First-principles data

TiTa<sub>2</sub>NbC<sub>4</sub> (Cmmm, orthorhombic) was studied in DFT (LDA), where its density of states within about 0.4 eV of the Fermi level equals 0.315 states/eV per atom.
A (001) slab of NbH (niobium monohydride) (I4/mmm, tetragonal) (11.8 Å thick layer) was studied in DFT-PBEsol, where its calculated band gap equals 0.0 eV.
Within DFT-HSE06, Si<sub>Bi</sub> in a sheet of BiSbTe<sub>3</sub> (25% Si-doped) (remark: doubtful) is found to have a net spin moment of the cell of 0.500 μB and a largest spin moment on one atom of 0.072 μB.
Within PBE+D3, V<sub>N</sub><sup>0</sup> (site 3 of 8) in Sn<sub>3</sub>GeSi<sub>2</sub>N<sub>8</sub> (Pm, monoclinic) (28-atom supercell, referenced to the pure elements) (remark: doubtful: it includes the strain energy of another functional's geometry) is found to have a formation energy of 1.9 eV.
Within LDA+U, a neutral O vacancy (site 3 of 4) in MgZnW2O8 (P2) (24-atom cell) (remark: doubtful) is found to have a net spin moment of the cell of 0.175 μB and a largest spin moment on one atom of 0.284 μB.
Within DFT-PBE, the (010) surface of MgV2O6 (C2/m) (3.5 Å film) is found to have an electron affinity of 4.9 eV.
Within DFT-PBE, V<sub>N</sub><sup>0</sup> (site 2 of 2) in δ3-molybdenum mononitride (cell size N<sub>atoms</sub> = 32) is found to have a mean outward shift of the defect site's first shell of neighbours of 0.029 Å and a largest shift of a host atom of 0.098 Å.
Within PET-OMAD-S (machine-learned potential), Ru<sub>3</sub>Cu (P-6m2, hexagonal) (remark: without LO-TO splitting) is found to have a highest zone-center phonon frequency of 282 cm⁻¹.